According to SevenNet-0 (machine-learned potential), the barium lead hafnium oxide BaPbHf₂O₆ (space group P4/mmm) (+1.6% (001) biaxial strain, out-of-plane dimension fixed) has an elastic strain energy of 8.979 meV per atom and a ⟨σ_∥⟩ (tension positive) of 5.898 GPa. At the GFN1-xTB (tight binding) level, HfTi3O8 (space group Cmmm) (+0.75% uniaxial strain along [010]) shows an elastic strain energy of 0.408 meV per atom and a σ (uniaxial, tension positive) of 1.788 GPa. At the PBE+D3(BJ) level, Mo1 Se1 Te1 (space group R3m) ((0001) in-plane biaxial strain of +1.2%) shows an elastic strain energy of 3.234 meV per atom and a ⟨σ_∥⟩ (tension positive) of 2.104 GPa. At the MACE-MPA-0+D3(BJ) (machine-learned potential) level, Al2TaNbO8 (space group Cm) (+1.5% biaxial strain in the (001) plane) shows an elastic strain energy of 5.590 meV per atom and a ⟨σ_∥⟩ (tension positive) of 4.832 GPa. According to EAM (force field), intermetallic Fe₃Co₂Ni (space group Cmmm) ((010) in-plane biaxial strain of +1.5%) (remark: doubtful: it relaxed to a cell whose proportions differ from the given one's by over 8%) has an elastic strain energy of 4.904 meV per atom and a ⟨σ_∥⟩ (tension positive) of 4.424 GPa. According to rev-vdW-DF2, Mo2 Se1 Te3 (space group P6̄m2) ((0001) in-plane biaxial strain of -0.5%) has an elastic strain energy of 0.720 meV per atom and a ⟨σ_∥⟩ (tension positive) of -0.858 GPa. According to PBEsol, Sr2NCl (space group R-3m) (-1% biaxial strain in the (0001) plane) has an elastic strain energy of 1.730 meV per atom and a ⟨σ_∥⟩ (tension positive) of -1.182 GPa. At the BLYP level, the magnesium cadmium sulfide MgCdS₂ (space group P3m1) (under uniaxial strain of +3% in the [112̄0] direction) shows an elastic strain energy of 3.761 meV per atom and a σ (uniaxial, tension positive) of 1.535 GPa. At the MACE-MPA-0+D3(BJ) (machine-learned potential) level, the gallium aluminum nitride Ga₇AlN₈ (space group Cm) (under uniaxial strain of -1.5% in the [010] direction) shows an elastic strain energy of 2.188 meV per atom and a σ (uniaxial, tension positive) of -4.168 GPa. At the PBEsol level, the scandium indium gallium nitride ScInGaN₃ (space group P3m1) (-2.4% (101̄0) biaxial strain, out-of-plane dimension fixed) shows an elastic strain energy of 21.91 meV per atom and a ⟨σ_∥⟩ (tension positive) of -13.51 GPa. According to PBEsol, sodium metaniobate (space group R3m) ((0001) in-plane biaxial strain of +0.8%) has an elastic strain energy of 1.147 meV per atom and a ⟨σ_∥⟩ (tension positive) of 2.169 GPa. According to PET-OMat-S (machine-learned potential), a sheet of MoSSe (+1% biaxial strain in its plane) has an elastic strain energy of 2.707 meV per atom and a mean in-plane stress (σ_xx + σ_yy)/2 (negative in compression) of 1.399 N/m. According to rigid-ion Morse (force field), MgZnO2 (space group R-3m) (-2% uniaxial strain along [1-100]) has an elastic strain energy of 3.269 meV per atom and a σ (uniaxial, tension positive) of -5.653 GPa. At the PET-OMAD-S (machine-learned potential) level, LiFe2ZnAs2 (space group Pmma) (+1% biaxial strain in the (001) plane) shows an elastic strain energy of 1.513 meV per atom and a ⟨σ_∥⟩ (tension positive) of 1.735 GPa. At the PBEsol level, BaSrTi2O6 (space group Amm2) (-4.5% uniaxial strain along [001], other dimensions held) shows an elastic strain energy of 24.04 meV per atom and a σ (uniaxial, tension positive) of -15.17 GPa. At the MACE-MPA-0 (machine-learned potential) level, Nb1 O8 Sc1 Si2 (space group I4̄m2) ((110) in-plane biaxial strain of -1.2%) shows an elastic strain energy of 3.127 meV per atom and a ⟨σ_∥⟩ (tension positive) of -3.873 GPa. At the PET-MAD-S 1.6 (machine-learned potential) level, SnSi7C8 (space group Pm) (+2.25% shear strain between [010] and [001]) shows an elastic strain energy of 2.276 meV per atom and a σ_shear of 2.992 GPa. At the PET-MAD-S 1.6 (machine-learned potential) level, Ge1 Mo1 Si3 W1 (space group Pm) ((001) in-plane biaxial strain of -2%) shows an elastic strain energy of 15.44 meV per atom and a ⟨σ_∥⟩ (tension positive) of -9.335 GPa. According to MACE-MPA-0 (machine-learned potential), the magnesium cadmium zinc oxide MgCd₂ZnO₄ (space group Cm) (uniaxial ε_[100] = -2.25%, ε_⊥ = 0) has an elastic strain energy of 3.628 meV per atom and a σ (uniaxial, tension positive) of -3.573 GPa. At the SevenNet-l3i5+D3(BJ) (machine-learned potential) level, the aluminum indium gallium sulfide AlInGa₂S₆ (space group R3) (under uniaxial strain of -1.5% in the [112̄0] direction) shows an elastic strain energy of 1.137 meV per atom and a σ (uniaxial, tension positive) of -1.263 GPa. According to PET-OMat-S (machine-learned potential), Ge9 Si1 (space group I4̄m2) ((001) in-plane biaxial strain of +2.4%) has an elastic strain energy of 8.859 meV per atom and a ⟨σ_∥⟩ (tension positive) of 2.413 GPa. At the r2SCAN level, wurtzite GaAs (space group P63mc) (+1.5% uniaxial strain along [0001], other dimensions held) shows an elastic strain energy of 2.546 meV per atom and a σ (uniaxial, tension positive) of 2.371 GPa. According to GFN1-xTB (tight binding), hcp Ru (space group P63/mmc) (-2.4% biaxial strain in the (10-10) plane, other dimensions held) has an elastic strain energy of 28.91 meV per atom and a ⟨σ_∥⟩ (tension positive) of -15.62 GPa. At the CHGNet 0.3.0 (machine-learned potential) level, Cd5Se2Te3 (space group I-4m2) (+2.4% shear strain between [110] and [001]) shows an elastic strain energy of 0.211 meV per atom and a σ_shear of 0.082 GPa. According to SevenNet-0 (machine-learned potential), the barium manganese antimonide BaMnSb₂ (space group I4/mmm) (uniaxial ε_[110] = +1.5%, ε_⊥ = 0) has an elastic strain energy of 1.222 meV per atom and a σ (uniaxial, tension positive) of 0.816 GPa. According to revPBE, C4 Si3 Sn1 (space group Amm2) (under uniaxial strain of +1.5% in the [001] direction) has an elastic strain energy of 2.097 meV per atom and a σ (uniaxial, tension positive) of 3.834 GPa. According to PET-OMAD-S+D3(BJ) (machine-learned potential), BaSrZr2O6 (space group Fm-3m) (-0.8% biaxial strain in the (001) plane) has an elastic strain energy of 2.194 meV per atom and a ⟨σ_∥⟩ (tension positive) of -3.161 GPa. According to PET-MAD-S 1.6+D3(BJ) (machine-learned potential), Cd2Hg2SeTe3 (space group Cm) (+3.38% shear strain between [100] and [010]) has an elastic strain energy of 1.220 meV per atom and a σ_shear of 0.358 GPa. At the PBE+D3(BJ) level, Be1 Br1 Cl1 (space group Ima2) (under uniaxial strain of -2% in the [001] direction) shows an elastic strain energy of 0.367 meV per atom and a σ (uniaxial, tension positive) of -0.202 GPa. At the optB88-vdW level, Br1 Ca2 Cl1 H2 (space group P4mm) ((001) in-plane biaxial strain of -1%) shows an elastic strain energy of 0.751 meV per atom and a ⟨σ_∥⟩ (tension positive) of -0.654 GPa. According to PET-OMat-S (machine-learned potential), the cadmium zinc sulfide CdZn₃S₄ (space group Pm) ((100) in-plane biaxial strain of -0.8%) has an elastic strain energy of 1.063 meV per atom and a ⟨σ_∥⟩ (tension positive) of -0.998 GPa. According to PET-OMat-S (machine-learned potential), Li2BaTa2O7 (space group I4/mmm) (+0.75% uniaxial strain along [110]) has an elastic strain energy of 0.515 meV per atom and a σ (uniaxial, tension positive) of 1.752 GPa.